DFT results

formula; symmetry; method; remark; formation energy [eV per atom]
Sc₂FeCo₃; R3̄m; DFT (r2SCAN); doubtful; -0.31
Zn4AlGaO7; P63/mmc; SevenNet-0 (machine-learned potential); -; -1.79
CoRhBr₆; R3̄; optPBE-vdW; doubtful: it includes the strain energy of another functional's geometry; -0.55
MoGe; Pnma; rMS-RPBEl; doubtful: it includes the strain energy of another functional's geometry; -0.07
Ta6FeBi2; P-62m; DFT (r2SCAN); -; 0.31
Mo₄RhPt; F4̄3m; DFT (PBEsol); -; 0.19
Pb2LaTaO6; R-3; MS2; doubtful: it includes the strain energy of another functional's geometry; -2.29
SrCaSnPbTe₄; P2/m; DFT (r2SCAN); -; -1.14